Co₁₂Mo₂WTi (#187) by DFT (r2SCAN) (remark: doubtful: a missing or small moment may come from starting with too little spin, or none) => density of states within about 0.4 eV of the Fermi level 0.852 states/eV per atom
CoIrSb2O8 (P-1), -1.5% biaxial strain in the (010) plane by DFT (PBEsol) => density of states within about 0.4 eV of the Fermi level 0.472 states/eV per atom, energy relative to the unstrained cell 3.373 meV/atom, mean in-plane stress, positive in tension -3.005 GPa
Al₆Co₅ (#71), uniaxial strain ε = +1.6% along [100] by DFT (PBEsol) => density of states within about 0.4 eV of the Fermi level 0.461 states/eV per atom, energy relative to the unstrained cell 2.799 meV/atom, uniaxial stress, positive in tension 4.640 GPa
Mn₄As₃ (#12) by DFT (PBEsol) (remark: not the ground state) => density of states within about 0.4 eV of the Fermi level 0.944 states/eV per atom, spin polarisation near the Fermi level -14.84 %, largest spin moment on one atom 2.603 μB
VTi₅C₆ (#12) by DFT (LDA) => density of states within about 0.4 eV of the Fermi level 0.265 states/eV per atom
GaCr (#221), uniaxial strain ε = +0.8% along [111] by MS0 => density of states within about 0.4 eV of the Fermi level 0.435 states/eV per atom, largest spin moment on one atom 3.451 μB
PtNi₃Rh₄Ge₄ (#215), at a pressure of 3 GPa by AM05 => density of states within about 0.4 eV of the Fermi level 0.466 states/eV per atom
La2Ni17 (R-3m) by HSE12s => density of states within about 0.4 eV of the Fermi level 0.278 states/eV per atom, spin polarisation near the Fermi level -24.60 %, largest spin moment on one atom 1.048 μB